formula, case, method, remark, core-level O 1s binding-energy shift (relative to the same atom without the defect) [eV]
amorphous Al₂O₃ layer on beta-Ga₂O₃(2̄01), O atom (bonded to 3 Ga at 1.83 to 1.95 Å; 2.9 Å from the defect's centre; 3.5 Å into the β-Ga2O3 from the interface) at an O vacancy with added H (charge +1; 1.0 Å into the β-Ga2O3 from the interface) in a stack, HSE06 ΔSCF, atoms' shifts narrowly missed their lab check; one small model of the interface; the glass has partly ordered, 0.38